Computed values

DFT (PBEsol) run on Al5InN6 (No. 157) finished: volume per atom = 11.2 Å3/atom